Within r2SCAN, PbMgS2 [R-3m] is found to have a m*<sub>DOS</sub> (electrons) of 0.94 m_0, an effective DOS N<sub>c</sub> (T = 300 K) of 2.3e+19 per cm³, a splitting between the lowest and second-lowest conduction bands of 1.75 eV, a hole eff. mass of 0.37 m_0, a m*<sub>DOS</sub>,h of 0.39 m_0 and a VB effective density of states at 300 K of 6.2e+18 per cm³.
Li2FeP2O7 [C2/c] was studied in r2SCAN+U, where its m*<sub>DOS</sub> (electrons) equals 35 m_0, its effective DOS N<sub>c</sub> (T = 300 K) equals 5.1e+21 per cm³, its CB1–CB2 separation within the CBM spin channel equals 0.75 eV, its m*<sub>DOS</sub>,h equals 27 m_0, its VB effective density of states at 300 K equals 3.5e+21 per cm³ and its energy separation to the next valence band of the same spin equals 0.61 eV.
Within r2SCAN, Ca2Mg2As2O [I4/mmm] is found to have a m*<sub>DOS</sub> (electrons) of 0.35 m_0, an effective DOS N<sub>c</sub> (T = 300 K) of 5.3e+18 per cm³, a splitting between the lowest and second-lowest conduction bands of 0.89 eV, a hole eff. mass of 0.57 m_0, a m*<sub>DOS</sub>,h of 1.7 m_0 and a VB effective density of states at 300 K of 5.4e+19 per cm³.
Ca3B2N4 [C2/m] was studied in r2SCAN, where its m*<sub>DOS</sub> (electrons) equals 2.0 m_0, its effective DOS N<sub>c</sub> (T = 300 K) equals 6.9e+19 per cm³, its splitting between the lowest and second-lowest conduction bands equals 0.57 eV, its hole eff. mass equals 1.1 m_0, its m*<sub>DOS</sub>,h equals 1.3 m_0 and its VB effective density of states at 300 K equals 3.8e+19 per cm³.
RbCaBrCl<sub>2</sub> [P4mm] was studied in r2SCAN+rVV10, where its m*<sub>DOS</sub> (electrons) equals 0.41 m_0, its effective DOS N<sub>c</sub> (T = 300 K) equals 6.7e+18 per cm³, its splitting between the lowest and second-lowest conduction bands equals 0.47 eV, its hole eff. mass equals 2.1 m_0, its m*<sub>DOS</sub>,h equals 6.2 m_0 and its VB effective density of states at 300 K equals 3.9e+20 per cm³.
monoclinic RbYNiS₃ [P2₁/m, monoclinic] was studied in r2SCAN+rVV10, where its m*<sub>DOS</sub> (electrons) equals 2.8 m_0, its effective DOS N<sub>c</sub> (T = 300 K) equals 1.2e+20 per cm³, its CB1–CB2 separation within the CBM spin channel equals 0.26 eV, its hole eff. mass equals 2.0 m_0, its m*<sub>DOS</sub>,h equals 6.0 m_0 and its VB effective density of states at 300 K equals 3.7e+20 per cm³.
Within r2SCAN+U, Mg14MnVO16 [P4/mmm] is found to have a m*<sub>DOS</sub> (electrons) of 0.37 m_0, an effective DOS N<sub>c</sub> (T = 300 K) of 5.6e+18 per cm³, a CB1–CB2 separation within the CBM spin channel of 1.05 eV, a m*<sub>DOS</sub>,h of 29 m_0, a VB effective density of states at 300 K of 3.9e+21 per cm³ and an energy separation to the next valence band of the same spin of 0.00 eV.
Within r2SCAN+U, Na<sub>6</sub>MnF<sub>8</sub> [Fm-3m] is found to have a m*<sub>DOS</sub> (electrons) of 0.36 m_0, an effective DOS N<sub>c</sub> (T = 300 K) of 5.5e+18 per cm³, a CB1–CB2 separation within the CBM spin channel of 4.30 eV, a separation between the spin-up and spin-down conduction band minima of 0.27 eV, a hole eff. mass of 18 m_0 and a m*<sub>DOS</sub>,h of 19 m_0.
calcium metavanadate (CaV<sub>2</sub>O<sub>6</sub>) [P-31m] was studied in r2SCAN, where its m*<sub>DOS</sub> (electrons) equals 11 m_0, its effective DOS N<sub>c</sub> (T = 300 K) equals 8.9e+20 per cm³, its splitting between the lowest and second-lowest conduction bands equals 0.37 eV, its hole eff. mass equals 2.1 m_0, its m*<sub>DOS</sub>,h equals 5.9 m_0 and its VB effective density of states at 300 K equals 3.6e+20 per cm³.
indium phosphate (InPO<sub>4</sub>) [I4<sub>1</sub>/amd] was studied in r2SCAN, where its m*<sub>DOS</sub> (electrons) equals 0.37 m_0, its effective DOS N<sub>c</sub> (T = 300 K) equals 5.6e+18 per cm³, its splitting between the lowest and second-lowest conduction bands equals 1.67 eV, its hole eff. mass equals 3.5 m_0, its m*<sub>DOS</sub>,h equals 5.1 m_0 and its VB effective density of states at 300 K equals 2.9e+20 per cm³.
La<sub>5</sub>AlSi<sub>2</sub>O<sub>13</sub> [Pm] was studied in r2SCAN, where its m*<sub>DOS</sub> (electrons) equals 6.6 m_0, its effective DOS N<sub>c</sub> (T = 300 K) equals 4.3e+20 per cm³, its splitting between the lowest and second-lowest conduction bands equals 0.01 eV, its hole eff. mass equals 2.4 m_0, its m*<sub>DOS</sub>,h equals 3.7 m_0 and its VB effective density of states at 300 K equals 1.8e+20 per cm³.
Within r2SCAN, HgThV<sub>2</sub>O<sub>8</sub> [I-4m2] is found to have a m*<sub>DOS</sub> (electrons) of 1.5 m_0, an effective DOS N<sub>c</sub> (T = 300 K) of 4.8e+19 per cm³, a splitting between the lowest and second-lowest conduction bands of 0.50 eV, a hole eff. mass of 8.0 m_0, a m*<sub>DOS</sub>,h of 14 m_0 and a VB effective density of states at 300 K of 1.4e+21 per cm³.
Na<sub>2</sub>LiHoCl<sub>6</sub> [R3] was studied in r2SCAN+rVV10, where its m*<sub>DOS</sub> (electrons) equals 9.7 m_0, its effective DOS N<sub>c</sub> (T = 300 K) equals 7.6e+20 per cm³, its splitting between the lowest and second-lowest conduction bands equals 0.04 eV, its hole eff. mass equals 4.1 m_0, its m*<sub>DOS</sub>,h equals 4.6 m_0 and its VB effective density of states at 300 K equals 2.5e+20 per cm³.
Rb<sub>2</sub>Zr(AsO<sub>4</sub>)<sub>2</sub> [P-3] was studied in r2SCAN, where its m*<sub>DOS</sub> (electrons) equals 1.1 m_0, its effective DOS N<sub>c</sub> (T = 300 K) equals 2.8e+19 per cm³, its splitting between the lowest and second-lowest conduction bands equals 0.53 eV, its hole eff. mass equals 18 m_0, its m*<sub>DOS</sub>,h equals 27 m_0 and its VB effective density of states at 300 K equals 3.5e+21 per cm³.
Within r2SCAN+rVV10, Sr<sub>2</sub>O(OH)<sub>2</sub> [P-3m1] is found to have a m*<sub>DOS</sub> (electrons) of 0.48 m_0, an effective DOS N<sub>c</sub> (T = 300 K) of 8.3e+18 per cm³, a splitting between the lowest and second-lowest conduction bands of 2.66 eV, a hole eff. mass of 5.2 m_0, a m*<sub>DOS</sub>,h of 9.0 m_0 and a VB effective density of states at 300 K of 6.8e+20 per cm³.
Within r2SCAN, Y4GeO8 [Pnma] is found to have a m*<sub>DOS</sub> (electrons) of 0.54 m_0, an effective DOS N<sub>c</sub> (T = 300 K) of 1e+19 per cm³, a splitting between the lowest and second-lowest conduction bands of 0.16 eV, a hole eff. mass of 1.9 m_0, a m*<sub>DOS</sub>,h of 7.0 m_0 and a VB effective density of states at 300 K of 4.7e+20 per cm³.
Al2TeSe4 [I4/m] was studied in r2SCAN+rVV10, where its m*<sub>DOS</sub> (electrons) equals 2.8 m_0, its effective DOS N<sub>c</sub> (T = 300 K) equals 1.2e+20 per cm³, its splitting between the lowest and second-lowest conduction bands equals 0.00 eV, its hole eff. mass equals 0.98 m_0, its m*<sub>DOS</sub>,h equals 1.5 m_0 and its VB effective density of states at 300 K equals 4.7e+19 per cm³.
Na<sub>4</sub>AgTeO<sub>6</sub> [C2/c] was studied in r2SCAN, where its m*<sub>DOS</sub> (electrons) equals 6.1 m_0, its effective DOS N<sub>c</sub> (T = 300 K) equals 3.8e+20 per cm³, its CB1–CB2 separation within the CBM spin channel equals 0.04 eV, its separation between the spin-up and spin-down conduction band minima equals 1.35 eV, its hole eff. mass equals 8.4 m_0 and its m*<sub>DOS</sub>,h equals 8.4 m_0.
Ga2TiO5 [P21] was studied in r2SCAN, where its m*<sub>DOS</sub> (electrons) equals 2.7 m_0, its effective DOS N<sub>c</sub> (T = 300 K) equals 1.1e+20 per cm³, its splitting between the lowest and second-lowest conduction bands equals 0.13 eV, its hole eff. mass equals 2.3 m_0, its m*<sub>DOS</sub>,h equals 2.5 m_0 and its VB effective density of states at 300 K equals 1e+20 per cm³.
Tl<sub>2</sub>Mn<sub>2</sub>VSe<sub>4</sub> [C2/m] was studied in r2SCAN, where its m*<sub>DOS</sub> (electrons) equals 1.5 m_0, its effective DOS N<sub>c</sub> (T = 300 K) equals 4.7e+19 per cm³, its CB1–CB2 separation within the CBM spin channel equals 0.07 eV, its hole eff. mass equals 4.7 m_0, its m*<sub>DOS</sub>,h equals 5.6 m_0 and its VB effective density of states at 300 K equals 3.4e+20 per cm³.
LiAg<sub>2</sub>ScF<sub>6</sub> [P2<sub>1</sub>/c] was studied in r2SCAN, where its m*<sub>DOS</sub> (electrons) equals 0.53 m_0, its effective DOS N<sub>c</sub> (T = 300 K) equals 9.7e+18 per cm³, its splitting between the lowest and second-lowest conduction bands equals 2.33 eV, its hole eff. mass equals 27 m_0, its m*<sub>DOS</sub>,h equals 33 m_0 and its VB effective density of states at 300 K equals 4.8e+21 per cm³.
Within r2SCAN, CaZnF4 [I41/amd] is found to have a m*<sub>DOS</sub> (electrons) of 0.64 m_0, an effective DOS N<sub>c</sub> (T = 300 K) of 1.3e+19 per cm³, a splitting between the lowest and second-lowest conduction bands of 3.29 eV, a hole eff. mass of 5.5 m_0, a m*<sub>DOS</sub>,h of 16 m_0 and a VB effective density of states at 300 K of 1.6e+21 per cm³.
Sr<sub>2</sub>ZrSe<sub>4</sub> [Pbam] was studied in r2SCAN+rVV10, where its m*<sub>DOS</sub> (electrons) equals 1.4 m_0, its effective DOS N<sub>c</sub> (T = 300 K) equals 4e+19 per cm³, its splitting between the lowest and second-lowest conduction bands equals 0.00 eV, its hole eff. mass equals 0.66 m_0, its m*<sub>DOS</sub>,h equals 0.65 m_0 and its VB effective density of states at 300 K equals 1.3e+19 per cm³.
Within r2SCAN, Rb2SrPa2O7 [I4/mmm] is found to have a m*<sub>DOS</sub> (electrons) of 14 m_0, an effective DOS N<sub>c</sub> (T = 300 K) of 1.4e+21 per cm³, a splitting between the lowest and second-lowest conduction bands of 0.00 eV, a hole eff. mass of 5.1 m_0, a m*<sub>DOS</sub>,h of 5.9 m_0 and a VB effective density of states at 300 K of 3.6e+20 per cm³.
BaCeO<sub>2</sub>Cl [P4mm] was studied in r2SCAN+U, where its m*<sub>DOS</sub> (electrons) equals 0.42 m_0, its effective DOS N<sub>c</sub> (T = 300 K) equals 6.8e+18 per cm³, its CB1–CB2 separation within the CBM spin channel equals 1.17 eV, its separation between the spin-up and spin-down conduction band minima equals 0.12 eV, its m*<sub>DOS</sub>,h equals 25 m_0 and its VB effective density of states at 300 K equals 3.2e+21 per cm³.
Within r2SCAN+rVV10, C10H9Mo2N3O8 [P-1] is found to have a m*<sub>DOS</sub> (electrons) of 6.7 m_0, an effective DOS N<sub>c</sub> (T = 300 K) of 4.3e+20 per cm³, a splitting between the lowest and second-lowest conduction bands of 0.04 eV, a hole eff. mass of 10 m_0, a m*<sub>DOS</sub>,h of 8.4 m_0 and a VB effective density of states at 300 K of 6.1e+20 per cm³.
PtGeS [Pca2<sub>1</sub>] was studied in r2SCAN, where its m*<sub>DOS</sub> (electrons) equals 0.66 m_0, its effective DOS N<sub>c</sub> (T = 300 K) equals 1.3e+19 per cm³, its splitting between the lowest and second-lowest conduction bands equals 0.34 eV, its hole eff. mass equals 0.43 m_0, its m*<sub>DOS</sub>,h equals 1.2 m_0 and its VB effective density of states at 300 K equals 3.4e+19 per cm³.
Within r2SCAN, RbAlSi3O8 [P-1] is found to have a m*<sub>DOS</sub> (electrons) of 0.49 m_0, an effective DOS N<sub>c</sub> (T = 300 K) of 8.7e+18 per cm³, a splitting between the lowest and second-lowest conduction bands of 2.40 eV, a hole eff. mass of 8.0 m_0, a m*<sub>DOS</sub>,h of 9.5 m_0 and a VB effective density of states at 300 K of 7.3e+20 per cm³.
Within r2SCAN, CrPaSe<sub>4</sub> [C2/c] is found to have a m*<sub>DOS</sub> (electrons) of 2.5 m_0, an effective DOS N<sub>c</sub> (T = 300 K) of 1e+20 per cm³, a CB1–CB2 separation within the CBM spin channel of 0.00 eV, a separation between the spin-up and spin-down conduction band minima of 0.44 eV, a hole eff. mass of 0.74 m_0 and a m*<sub>DOS</sub>,h of 0.79 m_0.
Within r2SCAN, Cu2HgO [I41/amd] is found to have a m*<sub>DOS</sub> (electrons) of 1.3 m_0, an effective DOS N<sub>c</sub> (T = 300 K) of 3.8e+19 per cm³, a splitting between the lowest and second-lowest conduction bands of 0.64 eV, a hole eff. mass of 1.5 m_0, a m*<sub>DOS</sub>,h of 4.9 m_0 and a VB effective density of states at 300 K of 2.7e+20 per cm³.
Sr<sub>2</sub>Mn<sub>3</sub>(HPO<sub>4</sub>)<sub>2</sub>(PO<sub>4</sub>)<sub>2</sub> [P2<sub>1</sub>/c] was studied in r2SCAN+U, where its m*<sub>DOS</sub> (electrons) equals 0.52 m_0, its effective DOS N<sub>c</sub> (T = 300 K) equals 9.3e+18 per cm³, its CB1–CB2 separation within the CBM spin channel equals 0.55 eV, its m*<sub>DOS</sub>,h equals 16 m_0, its VB effective density of states at 300 K equals 1.5e+21 per cm³ and its energy separation to the next valence band of the same spin equals 0.12 eV.
C19H14O4 [P-1] was studied in r2SCAN+rVV10, where its m*<sub>DOS</sub> (electrons) equals 11 m_0, its effective DOS N<sub>c</sub> (T = 300 K) equals 8.7e+20 per cm³, its splitting between the lowest and second-lowest conduction bands equals 0.00 eV, its hole eff. mass equals 7.0 m_0, its m*<sub>DOS</sub>,h equals 7.9 m_0 and its VB effective density of states at 300 K equals 5.5e+20 per cm³.